Simulation summary

Crystal; Space group; Case; Theory; Result
chalcopyrite CuBSe2; -; Li incorporated on the Cu sublattice, substitution level 1/10; DFT-r2SCAN; "a-axis lattice constant 5.308 Å; unit-cell parameter c 9.628 Å; ⟨dNN⟩ (dopant site, 4-fold coordination) 2.418 Å; change in average atomic volume 0.330 %"
Pd3CoPtNi7; Pmm2; -; DFT-PBEsol; "a-axis lattice constant 3.659 Å; b 3.668 Å; unit-cell parameter c 10.71 Å; crystal density 11.37 g/cc; average distance from each atom to its closest neighbor 2.538 Å; Co–neighbour distance averaged over the 12 closest atoms 2.574 Å"
SrCaAg3; Cmcm; Hf substituting for Ca, 1 in 6; DFT-r2SCAN; "a-axis lattice constant 3.946 Å; b 28.06 Å; unit-cell parameter c 4.675 Å; ⟨dNN⟩ (dopant site, 7-fold coordination) 2.966 Å; change in average atomic volume -3.278 %"
Cd2HgSe2Te; Imm2; Bi incorporated on the Te sublattice, substitution level 1/5; DFT-r2SCAN; "a-axis lattice constant 4.481 Å; b 4.369 Å; unit-cell parameter c 19.10 Å; ⟨dNN⟩ (dopant site, 4-fold coordination) 2.826 Å; change in average atomic volume 0.356 %"